TaS2, ultrathin sheet, bilayer, one layer rotated by 180°, S directly above S
functional: optB88-vdW
WF: 6.1 eV